NiCu₂Al (I4̄m2)
functional: WC
density of states within about 0.2 eV of the Fermi level: 0.434 states/eV per atom
mean Fermi velocity: 6.586 10⁵ m/s

Sr₃CaIrO₆ (R3̄c), F on the O site, 1-in-24 replacement
functional: SevenNet-0 (machine-learned potential)
substitution energy: -1.08 eV

Sr₅Tl₃ (Fmmm), neutral Tl vacancy (10-fold site), cell size N_atoms = 32
functional: r2SCAN
density of states within about 0.4 eV of the Fermi level: 1.032 states/eV per atom

ordered Cd₀.₅Zn₀.₅Se (I4̄2d), S on the Se site, 1-in-16 replacement
functional: PBEsol
substitution energy: -0.19 eV

Y6Pd3In22Sn2 (P1), close pair
functional: HSE06
density of states within about 0.4 eV of the Fermi level: 0.333 states/eV per atom

SnH₂F₂ (P2₁), 2D slab, thickness of 2 layers
functional: r²SCAN-L
ionization energy: 6.02 eV

MgRh₂Si (Cmcm), (001) slab, t_film = 7.0 Å
functional: HSE06
calculated band gap: 0.00 eV

ordered In₀.₈₇₅Al₀.₁₂₅Sb (P1), neutral Sb vacancy (site 3 of 8), 32-atom supercell, elemental reference states
functional: r²SCAN+D4
remark: doubtful
formation energy: 2.35 eV